DFT results

crystal	case	method	remark	result
an O vacancy near the interface of amorphous La2O3 on amorphous SiO2	2.4 Å into the amorphous La2O3 from interface 1, at a site bonded to 3 La	HSE	one site in one model; the glass itself may hold the carrier; a lower electronic state wasn't relaxed; not converged with the cell's size; a broken-symmetry spin state; this method missed its lab check	transition level above valence band of amorphous La2O3 (-1/-2) 4.66 eV; transition level below conduction band of amorphous La2O3 (-1/-2) 0.06 eV; transition level above valence band of amorphous SiO2 (-1/-2) 6.75 eV; transition level below conduction band of amorphous SiO2 (-1/-2) 0.72 eV
an O vacancy near the interface of amorphous La2O3 on amorphous HfO2	5.7 Å into the amorphous La2O3 from interface 1, at a site bonded to 4 La	HISS	one site in one model; the glass itself may hold the carrier; the defect moves or rebonds away from this site; not converged with the cell's size; a lower structure may be missing; the same calculation in HSE06 missed its lab check	transition level above valence band of amorphous La2O3 (+2/-1) 4.64 eV